r2SCAN+rVV10 gives the etch step (*Ge)2GeBr2 + Br(g) → (*Ge)GeBr3 + *Ge• (Br• breaking the Ge-Ge back bond; once the site has reacted with 1 Br2) on Ge(100)-(2×1) surface with every surface dimer terminated by one Br per atom (1.28 nm² cell) (remark: includes the strain of a crowded layer; one ligand starts as a bridge to another atom; other bonds change too) a length of the newly formed Ge-Br bond in the product of 2.33 Å.